harmonic transition-state theory on r2SCAN+rVV10//rev-vdW-DF2 gives bond cleavage in HCOOH* to yield COOH* and H* on Ir(211) with an acetylacetonate adlayer of 1.6 ligands nm⁻² (1.82 nm² cell, acac: acetylacetonate) (remark: the same calculation in rev-vdW-DF2 missed its lab check on clean surfaces' barriers; the layer has a lower arrangement that the search missed; counts from the reactant's rearranged layer; the top may be too high, as its layer is in a higher form than the reactant's; the search may have missed a lower arrangement of the layer) a log10 kb (s⁻¹ per site, unit coverages) at 300 °C of -1.4.
harmonic transition-state theory on r2SCAN+rVV10//rev-vdW-DF2 predicts that the reaction Ru(CH2CHCHCH2)(PhEt)* → Ru(PhEt)* + CH2CHCHCH2* on Ru(10-11) (PhEt: ethylbenzene) (remark: the same calculation in rev-vdW-DF2 missed its lab check on barriers) has a log10 kb (s⁻¹ per site, unit coverages) at 300 °C of 10.9.
harmonic transition-state theory on RPBE//rev-vdW-DF2 predicts that Rh(hfac)* + H* to Rh* + Hhfac* on rhodium(100) (Hhfac: hexafluoroacetylacetone (enol), hfac: hexafluoroacetylacetonate) has a log10 kb (s⁻¹ per site, unit coverages) at 300 °C of 3.7.